DFT results

the reaction SiH2I* → SiHI* + H* on Si-terminated HfSi(210) (axes b < c < a) was studied in harmonic transition-state theory on optB88-vdW//rev-vdW-DF2 (remark: the same calculation in rev-vdW-DF2 missed its lab check on barriers; the barrier may be far too high, as the path may not begin at the reactant's lowest pose), where its log10 k_fwd (s⁻¹) at 200 °C equals 8.0, its log10 k_fwd (s⁻¹) at 300 °C equals 8.9, its log10 k_fwd (s⁻¹) at 400 °C equals 9.5 and its lg(k_rev/s⁻¹) at 300 °C, site-normalised, unit coverages equals 9.9.
RuH* + H* → Ru* + H₂* on RuAl(110) (mixed Al/Ru termination) was studied in harmonic transition-state theory on r²SCAN+rVV10//rev-vdW-DF2 (remark: the same calculation in rev-vdW-DF2 missed its lab check on barriers; the path's real top is probably higher; only an estimate, as no saddle converged; the slab's lower magnetic state isn't used), where its lg(k_f/s⁻¹) at 200 °C, site-normalised, unit coverages equals 1.3, its lg(k_f/s⁻¹) at 300 °C, site-normalised, unit coverages equals 3.4, its lg(k_f/s⁻¹) at 400 °C, site-normalised, unit coverages equals 4.8 and its lg(k_rev/s⁻¹) at 300 °C, site-normalised, unit coverages equals 5.5.
Within harmonic transition-state theory on optB88-vdW//rev-vdW-DF2, the surface step dmap* + HCOOH* → Hdmap* + HCOO* over the (111) facet of Ni (Hdmap: 1-dimethylamino-2-propanol, dmap: 1-dimethylamino-2-propoxide) (remark: the same calculation in rev-vdW-DF2 missed its lab check on barriers; no saddle was found on the path) is found to have a lg(k_f/s⁻¹) at 200 °C, site-normalised, unit coverages of 8.4, a lg(k_f/s⁻¹) at 300 °C, site-normalised, unit coverages of 9.2, a lg(k_f/s⁻¹) at 400 °C, site-normalised, unit coverages of 9.8 and a lg(k_rev/s⁻¹) at 300 °C, site-normalised, unit coverages of 9.4.
the reaction HMe-amd* → Me-amd* + H* on Al-terminated Ni2Al3(10-11) (HMe-amd: N,N'-dimethylacetamidine, Me-amd: N,N'-dimethylacetamidinate) was studied in harmonic transition-state theory on optB88-vdW//rev-vdW-DF2 (remark: the same calculation in rev-vdW-DF2 missed its lab check on barriers), where its log10 k_fwd (s⁻¹) at 200 °C equals 4.1, its log10 k_fwd (s⁻¹) at 300 °C equals 5.8, its log10 k_fwd (s⁻¹) at 400 °C equals 7.1, its lg(k_rev/s⁻¹) at 300 °C, site-normalised, unit coverages equals -2.2 and its log10 of the fraction of gas-phase collisions with the surface that lead to reaction at 300 °C equals 0.0.
the reaction HCOOH* → COOH* + H* on Mo(110) precovered with 3.6 PF3 per nm² (1.12 nm² cell) was studied in harmonic transition-state theory on optB88-vdW//rev-vdW-DF2 (remark: the same calculation in rev-vdW-DF2 missed its lab check on clean surfaces' barriers), where its log10 k_fwd (s⁻¹) at 200 °C equals 9.7, its log10 k_fwd (s⁻¹) at 300 °C equals 10.4, its log10 k_fwd (s⁻¹) at 400 °C equals 10.9 and its lg(k_rev/s⁻¹) at 300 °C, site-normalised, unit coverages equals 5.7.
Within harmonic transition-state theory on RPBE//rev-vdW-DF2, CH₃CH₂I* dissociation to CH₃CHI* + H* on CH₃/Ru(0001) with 5.9 CH₃ species/nm² (surface cell area 1.02 nm²) (remark: the barrier may be too high, as the path starts above the reactants' lowest state) is found to have a log10 k_fwd (s⁻¹) at 200 °C of -2.4, a log10 k_fwd (s⁻¹) at 300 °C of 0.1 and a log10 k_fwd (s⁻¹) at 400 °C of 1.9.
the reaction W(CH3)6* → W(CH3)5* + CH3* on Si-terminated tetragonal WSi2(112) precovered with 14.5 Si per nm² (1.24 nm² cell) was studied in harmonic transition-state theory on optB88-vdW//rev-vdW-DF2 (remark: the same calculation in rev-vdW-DF2 missed its lab check on clean surfaces' barriers; an adsorbed state may be short-lived; the search may have missed a lower arrangement of the layer; may be too fast, as any rise to the separated fragments isn't counted), where its log10 k_fwd (s⁻¹) at 200 °C equals 6.4, its log10 k_fwd (s⁻¹) at 300 °C equals 7.7 and its log10 k_fwd (s⁻¹) at 400 °C equals 8.7.
Within harmonic transition-state theory on optB88-vdW//rev-vdW-DF2, the reaction Ni(CH2CHCH2)(Cp)* → Ni(CH2CHCH2)* + (Cp)* on Si-terminated NiSi2(111) precovered with 5.2 I per nm² (surface cell area 1.15 nm²) (remark: the same calculation in rev-vdW-DF2 missed its lab check on clean surfaces' barriers; DFT didn't follow the whole path; may be too fast, as any rise to the separated fragments isn't counted) is found to have a log10 k_fwd (s⁻¹) at 200 °C of 2.9, a log10 k_fwd (s⁻¹) at 300 °C of 4.7 and a log10 k_fwd (s⁻¹) at 400 °C of 5.9.